Co$_{5}$WSi$_{4}$ (P4/mmm) was studied in r²SCAN, where its magnetic moment per atom equals 0.42 Bohr magnetons per atom.
Within GGA-PBEsol, Sc$_{4}$AsSe$_{3}$ (I4/mmm) is found to have a mean atomic volume of 19.7 Å3/atom.
InGa$_{6}$N$_{7}$ (R3m) was studied in MACE-MPA-0 (machine-learned potential), where its formation energy equals -0.41 eV atom⁻¹.
Pb$_{3}$CdTe$_{4}$ (R-3m) (under biaxial strain of +2.4% in the (0001) plane) was studied in HSE12+SOC, where its theoretical E$_{gap}$ equals 0.57 eV.